Formula  Space group  Method  Remark  net magnetic moment μ [μ_B/atom]
monoclinic BaSn2Bi  #8  PBEsol  -  0.00
rhombohedral Sm3Hg8  #166  r2SCAN+rVV10  4f moments left out  0.00
CaZn2P2  P-3m1  HSE06  -  0.00
orthorhombic YRuCu  #62  r2SCAN  -  0.00